First-principles data

Formula & System & Theory & Remark & Result \\
\hline
glassy Al$_{20}$La$_{20}$O$_{60}$ & Cl interstitial, site-averaged, E$_{F}$ − E$_{VBM}$ = 0, Cl$_{2}$ molecules as the reservoir & r2SCAN meta-GGA & the same calculation in HSE06 failed its lab check; a learned potential made the glass & defect formation energy (q = 0) 0.59 eV; defect formation energy (q = -1) 0.93 eV \\
glassy N$_{0.5714}$Si$_{0.4286}$ & substitutional Co impurity at the Si site, site-mean value, Fermi energy at the valence band edge, chemical potentials set by face-centered cubic cobalt and by elemental silicon & r2SCAN meta-GGA & the same calculation in HSE06 failed its lab check in oxides; a learned potential made the glass & defect formation energy (q = 0) 4.69 eV; defect formation energy (q = -1) 5.04 eV; defect formation energy (q = -2) 6.51 eV; defect formation energy (q = -3) 9.68 eV \\
glassy N$_{40}$O$_{20}$Si$_{40}$ & substitutional Ba impurity at the Si site, site-averaged value, E$_{F}$ = E$_{v}$, elemental references Ba (bcc, A2) and Si & r2SCAN meta-GGA & the same calculation in HSE06 failed its lab check in oxides; a learned potential made the glass & defect formation energy (q = 0) 3.91 eV; defect formation energy (q = -2) 5.85 eV \\
glassy O-In-Ga-Zn (14.3 at.% In, 14.3 at.% Ga and 14.3 at.% Zn, balance O) & Ni at the Zn position (Ni$_\text{Zn}$), Δμ_Ni = 0 (fcc), Δμ_Zn = 0 (hcp), E$_F$ − E$_{VBM}$ = 0, site average & r2SCAN meta-GGA & the same calculation in HSE06 failed its lab check; a learned potential made the glass & defect formation energy (q = +1) 0.64 eV; defect formation energy (q = 0) 1.25 eV \\
glassy Hf$_{16.67}$O$_{66.67}$Si$_{16.67}$ & Au interstitial, site-averaged, E$_{F}$ at VBM, μ_Au from fcc Au & r2SCAN meta-GGA & the same calculation in HSE06 failed its lab check; a learned potential made the glass & defect formation energy (q = +2) -0.39 eV; defect formation energy (q = +1) -0.17 eV; defect formation energy (q = 0) 2.56 eV; defect formation energy (q = -1) 4.64 eV \\
glassy O$_{66.67}$Ti$_{33.33}$ & substitutional Co impurity at the Ti site, site-mean value, E$_{F}$ = 0 eV relative to the VBM, reservoirs fcc Co and hexagonal ω-Ti & r2SCAN meta-GGA & the same calculation in HSE06 failed its lab check; a learned potential made the glass & defect formation energy (q = -1) 8.55 eV; defect formation energy (q = -2) 10.48 eV; defect formation energy (q = -3) 13.58 eV \\
glassy Al$_{50}$N$_{50}$ & substitutional Ir impurity at the Al site, averaged over sites, Fermi level at the valence band maximum, both Ir and Al referenced to their fcc phases & r2SCAN meta-GGA & the same calculation in HSE06 failed its lab check in oxides; a learned potential made the glass & defect formation energy (q = +2) 5.81 eV; defect formation energy (q = +1) 5.75 eV; defect formation energy (q = 0) 6.43 eV; defect formation energy (q = -1) 7.87 eV; defect formation energy (q = -2) 9.65 eV \\
glassy Al$_{42.86}$N$_{14.29}$O$_{42.86}$ & Ag interstitial, site-averaged, E$_{F}$ at VBM, μ_Ag from fcc Ag & r2SCAN meta-GGA & the same calculation in HSE06 failed its lab check in oxides; a learned potential made the glass & defect formation energy (q = +2) 0.71 eV; defect formation energy (q = +1) 0.68 eV; defect formation energy (q = 0) 3.73 eV; defect formation energy (q = -1) 6.51 eV \\